First-principles data

With PBE, we obtain for perovskite Ti₃AlN (remark: doubtful: it includes the strain energy of another functional's geometry) a formation energy of -0.9 eV/atom.
Calculations on Ti₄CrN₃ in P6₃/mmc with PET-OMat-S (machine-learned potential) (remark: without LO-TO splitting) yield a highest phonon wavenumber at q = 0 (without LO–TO splitting) of 577 cm⁻¹.
With HSE06@PBE, we obtain for corundum-type gallium sesquioxide (applied [0001]–[11̄00] shear of +1.5%) a computed Eg^dir of 4.595 eV. As measured, unstrained Ga2O3 (corundum, R-3c) has a smallest direct gap of 5.32 eV.
Calculations on PdNiGe₂ in P2₁/m ((010) biaxial strain, ε = +3%) with PBE yield a d_max from Pd to its first coordination shell of 3.004 angstrom and an out-of-plane strain ε⊥ for the (010) orientation of -4.598 %.